Computed values

1. trigonal NaScSnCl6 (P-31c): r2SCAN+rVV10 m_e* (∥ ab) 1.7 mₑ, electron mass parallel to the c-axis 1.2 mₑ